Calculated properties

According to DFT-r2SCAN, an N-vacancy–2F complex near the interface of a Si3N4 overlayer on the polar Al0.25Ga0.75N faces (1.4 Å into the Al0.25Ga0.75N from interface 1, the metal face, (0001), of Al0.25Ga0.75N against Si3N4) (remark: one site in one model; shallow levels aren't counted) has an equilibrium charge state with E_F = E_VBM of Al0.25Ga0.75N of 1 e and a most stable defect charge when the Fermi energy is at the bottom of the Al0.25Ga0.75N conduction band of -1 e.
According to HISS, Ga replacing Si near the interface of SiO2 on the polar Al0.25Ga0.75N surfaces (1.8 Å into the amorphous SiO2 from interface 1, the metal face, (0001), of Al0.25Ga0.75N against SiO2, at a site bonded to 4 O) (remark: one site in one model; shallow levels aren't counted) has an equilibrium charge state with E_F = E_VBM of Al0.25Ga0.75N of 1 e and a most stable defect charge when the Fermi energy is at the bottom of the Al0.25Ga0.75N conduction band of -1 e.
At the DFT-HSE06 level, a near-interface O_i at the Al0.25Ga0.75N(0001)/Al2O3 interface (4.8 Å into the Al0.25Ga0.75N from interface 1, the Ga face, (0001), of Al0.25Ga0.75N against Al2O3, bonded to 2 Al + 2 Ga at charge +2, bonded to 3 Al at charge -2) (remark: one site in one model; shallow levels aren't counted; includes a wider rearrangement of the stack; the defect moves or rebonds away from this site) shows an equilibrium charge state with E_F = E_VBM of Al0.25Ga0.75N of 2 e and a most stable defect charge when the Fermi energy is at the bottom of the Al0.25Ga0.75N conduction band of -2 e.